DFT results

Task: estimate the r2SCAN result for intermetallic Mg2ZrAu (space group I4/mmm).
Answer: theoretical density 7.000 g/cm³, average nearest-neighbor distance ⟨d_NN⟩ 2.930 Å, cell parameter a 4.978 Å, cell parameter along the c axis 12.89 Å and mean bond length between the Au site and its 8 nearest neighbours 2.909 Å

Task: estimate the r2SCAN result for ordered Ta0.2Nb0.8Mo (space group P4/mmm).
Answer: volume 17 Å³ per atom

Task: estimate the PBEsol+D3 result for Rb2K2MgP2 (space group R-3m).
Answer: calculated E_g 0.5 eV

Q: What does rev-vdW-DF2 give for the tin sulfide SnS2 (space group R-3m) (+1% biaxial strain in the (10-10) plane)?
A: The volume is 23 Å³ per atom.